Simulation summary

lanthanum tin oxide La2SnO5 in Pnma, no. 62, (101)-oriented surface, outermost layer SnO2, subsurface LaO2, from the bulk band edges
functional: HSE
EA: 2.1 eV

yttrium copper hafnium sulfide YCuHfS4 in Imma, no. 74, (001)-oriented surface, outermost layer Cu, subsurface 2 S, from the bulk band edges
functional: HSE
EA: 4.7 eV

Cu2Ga2TeSe3 in C2, no. 5, (11-1)-oriented surface, outermost layer CuGaTeSe, subsurface GaSe2, from the bulk band edges
functional: r²SCAN
EA: 4.5 eV

Sr4SeS3 in C2/m, no. 12, (101)-oriented surface, outermost layer Sr4SeS3, subsurface Sr4SeS3, from the bulk band edges
functional: r2SCAN+rVV10
EA: 2.1 eV